| compound | space group | case | theory | result |
|---|---|---|---|---|
| orthorhombic LaRhAl₂ | Cmcm | - | PBEsol | density of states N(E) averaged over approximately EF ± 0.2 eV 0.515 states/eV per atom; shear modulus (VRH average) 37.91 GPa; modulus of elasticity (Hill average) 98.81 GPa; ν_VRH 0.303; polycrystalline longitudinal elastic wave velocity vl 4.657 km/s; polycrystalline shear wave velocity 2.475 km/s |
| monoclinic MgSiPAs | Cc | - | r2SCAN | hole effective mass (harmonic mean over directions) 0.318 m₀ |
| delta-lithium aluminium oxide(110) surface | - | 5.5 Å film | HSE06 | calculated VBM–CBM gap 5.4 eV |
| tetragonal CsRb₂TcO₄ | I4̄2m | - | MACE-MPA-0 (machine-learned potential) | formation enthalpy -1.7 eV per atom |
| tetragonal Au₇GaSn₂Sb₂ | I4/mmm | neutral Ga-on-Sb antisite (GaSb), 24-atom cell | r2SCAN | density of states N(E) averaged over approximately EF ± 0.4 eV 0.400 states/eV per atom |
| ScNbGe | - | (001)-oriented film, about 7 Å thick (on the ordered crystal's own axes), with La for the outermost Sc | BEEF-vdW | density of states N(E) averaged over approximately EF ± 0.2 eV 0.971 states/eV per atom |
| tetragonal Nb₅Pd₂(100) surface | I4/mmm | 8.2 Å film | MS-PBEl | workfunction 3.7 eV |
| hexagonal YH₂Cl(112̄0) surface | P6/mmm | 7.6 Å film | PBEsol | conduction band minimum below the vacuum level 3.5 eV |